Crystal & System & Theory & Remark & Largest harmonic wavenumber of the hydrogen vibrations [cm⁻¹] & net Bader charge of H [e] \\
\hline
amorphous tin zinc oxide (Sn:Zn = 1:2 in atomic ratio) with interstitial hydrogen & q = -1, d(H–Zn) = 1.68, 1.71, 2.02 Å, shortest d(H–O) = 2.42 Å & r2SCAN & a learned potential made the glass; this method's wavenumbers just missed their lab check & 1414 & -0.40 \\
interstitial H in amorphous In-Sn-Zn oxide (In:Sn:Zn = 1:1:1) & charge -1, with H bonded to In at 1.81 Å, In at 2.17 Å, and 2.49 Å from the nearest O & r2SCAN & a learned potential made the glass; this method's wavenumbers just missed their lab check & 1534 & -0.42 \\